[r2SCAN] AgAl(SeO3)2 (space group Pna21): distance to the next valence band = 0.00 eV
[r2SCAN] monoclinic Ag6CuPd2 (space group C2/m): colour CIELAB (L*) = 83, colour CIELAB (a*) = 1, colour CIELAB (b*) = 6, colour CIELAB (C*) = 6